Within r2SCAN, the (110) face of cubic Au2 Bi1 [No. 227] is found to have a surface energy of 0.7 J/m².

The (001) face of orthorhombic Ga4 Se7 Sr1 [No. 31] was studied in r2SCAN, where its surface energy equals 0.5 J/m².

Within r2SCAN, the (114) surface of MnPd3Zn12 [P4/mmm] is found to have a surface energy of 1.0 J/m².

The (100) face of cubic Ga4 Mn1 [No. 229] was studied in r2SCAN, where its surface energy equals 1.5 J/m².

Within r2SCAN+rVV10, the (001) surface of Ba2ZnSe3 [Pnma] is found to have a surface energy of 0.6 J/m².

The (110) surface of YNiBC [P4/nmm] (no spin) was studied in PBEsol, where its surface energy equals 1.7 J/m².

The (101) face of tetragonal Ba1 Cu2 O4 Sr1 [No. 123] was studied in r2SCAN, where its surface energy equals 0.9 J/m².

Within r2SCAN, the (120) face of orthorhombic C1 Co2 [No. 58] is found to have a surface energy of 2.3 J/m².

Within r2SCAN, the (113) surface of Ge5Si11 [P1] (remark: may be polar) is found to have a surface energy of 1.5 J/m².

Within r2SCAN, the (211) face of zinc-blende BP (remark: may be polar) is found to have a surface energy of 2.5 J/m².

The (10-10) face of wurtzite LiCl was studied in r2SCAN, where its surface energy equals 0.2 J/m².

The (112) surface of ZrMnSi2 [Immm] was studied in r2SCAN, where its surface energy equals 2.0 J/m².